Simulation summary

| formula | symmetry | method | result |
|---|---|---|---|
| Ti$_2$V$_2$C$_3$ | No. 12 | DFT-r2SCAN | elongation of the equilibrium shape 1.04; flatness of the equilibrium shape 1.04; share of the equilibrium shape on its main form of face 64 %; mean surface energy of the equilibrium shape 2.233 J/m²; formation energy of a 5 nm particle -0.601 eV per atom; sphericity of the equilibrium shape 0.83 |
| ScTiN | Pnma | DFT-r2SCAN | elongation of the equilibrium shape 1.02; flatness of the equilibrium shape 1.133; share of the equilibrium shape on its main form of face 27 %; mean surface energy of the equilibrium shape 1.75 J/m²; formation energy of a 5 nm particle -1.161 eV per atom; sphericity of the equilibrium shape 0.94 |
| CuZn2InSe4 | I-42m | r2SCAN+rVV10 | elongation of the equilibrium shape 1.03; flatness of the equilibrium shape 1; share of the equilibrium shape on its main form of face 56 %; mean surface energy of the equilibrium shape 0.58 J/m²; formation energy of a 5 nm particle -0.568 eV per atom; sphericity of the equilibrium shape 0.924 |
| Nb3NiSi3 | C2/m | DFT-r2SCAN | elongation of the equilibrium shape 1.05; flatness of the equilibrium shape 1.04; share of the equilibrium shape on its main form of face 16 %; mean surface energy of the equilibrium shape 2.06 J/m²; formation energy of a 5 nm particle -0.453 eV per atom; sphericity of the equilibrium shape 0.94 |
| CrZrVTe$_4$ | No. 8 | DFT-r2SCAN | elongation of the equilibrium shape 1.097; flatness of the equilibrium shape 1.55; share of the equilibrium shape on its main form of face 41 %; mean surface energy of the equilibrium shape 0.41 J/m²; formation energy of a 5 nm particle -0.614 eV per atom; sphericity of the equilibrium shape 0.85 |
| La$_2$Fe$_2$Ge$_2$N | No. 12 | DFT-r2SCAN | elongation of the equilibrium shape 1.03; flatness of the equilibrium shape 1.36; share of the equilibrium shape on its main form of face 32 %; mean surface energy of the equilibrium shape 1.03 J/m²; formation energy of a 5 nm particle -0.614 eV per atom; sphericity of the equilibrium shape 0.90 |
| La$_5$Si$_3$O$_{13}$ | No. 176 | DFT-r2SCAN | elongation of the equilibrium shape 1.473; flatness of the equilibrium shape 1; share of the equilibrium shape on its main form of face 67 %; mean surface energy of the equilibrium shape 0.61 J/m²; formation energy of a 5 nm particle -3.425 eV per atom; sphericity of the equilibrium shape 0.90 |
| Y2Nb2C3 | C2/m | DFT-r2SCAN | elongation of the equilibrium shape 1.1; flatness of the equilibrium shape 1.044; share of the equilibrium shape on its main form of face 59 %; mean surface energy of the equilibrium shape 1.64 J/m²; formation energy of a 5 nm particle -0.352 eV per atom; sphericity of the equilibrium shape 0.86 |
| HfTi2C3 | Immm | DFT-r2SCAN | elongation of the equilibrium shape 1; flatness of the equilibrium shape 1; share of the equilibrium shape on its main form of face 67 %; mean surface energy of the equilibrium shape 1.768 J/m²; formation energy of a 5 nm particle -0.786 eV per atom; sphericity of the equilibrium shape 0.81 |
| kappa-phase Zr$_9$Mo$_4$B | - | DFT-r2SCAN | elongation of the equilibrium shape 1.09; flatness of the equilibrium shape 1; share of the equilibrium shape on its main form of face 19 %; mean surface energy of the equilibrium shape 2.13 J/m²; formation energy of a 5 nm particle 0.187 eV per atom; sphericity of the equilibrium shape 0.98 |
| Rb2MnH6 | Fm-3m | r2SCAN+rVV10 | elongation of the equilibrium shape 1; flatness of the equilibrium shape 1; mean surface energy of the equilibrium shape 0.19 J/m²; formation energy of a 5 nm particle -0.191 eV per atom |
| NiIr$_2$O$_6$ | No. 150 | DFT-r2SCAN | elongation of the equilibrium shape 1.04; flatness of the equilibrium shape 1; mean surface energy of the equilibrium shape 1.63 J/m²; formation energy of a 5 nm particle -0.796 eV per atom; sphericity of the equilibrium shape 0.94 |
| Sc5As2S | Pnma | r2SCAN+rVV10 | elongation of the equilibrium shape 1.05; flatness of the equilibrium shape 1.09; share of the equilibrium shape on its main form of face 37 %; mean surface energy of the equilibrium shape 1.343 J/m²; formation energy of a 5 nm particle -1.182 eV per atom; sphericity of the equilibrium shape 0.94 |
| Hf6AlN | R-3 | DFT-r2SCAN | elongation of the equilibrium shape 1; flatness of the equilibrium shape 1.05; share of the equilibrium shape on its main form of face 42 %; mean surface energy of the equilibrium shape 1.919 J/m²; formation energy of a 5 nm particle -0.270 eV per atom; sphericity of the equilibrium shape 0.94 |
| Sc$_4$Ge$_3$ | No. 220 | r2SCAN+rVV10 | elongation of the equilibrium shape 1; flatness of the equilibrium shape 1; mean surface energy of the equilibrium shape 1.64 J/m²; formation energy of a 5 nm particle -0.699 eV per atom; sphericity of the equilibrium shape 0.98; share of the equilibrium shape on {100} 15.8 % |
| BaBe2N2 | I4/mcm | DFT-r2SCAN | elongation of the equilibrium shape 1; flatness of the equilibrium shape 1.37; share of the equilibrium shape on its main form of face 42 %; mean surface energy of the equilibrium shape 1.04 J/m²; formation energy of a 5 nm particle -1.037 eV per atom; sphericity of the equilibrium shape 0.942 |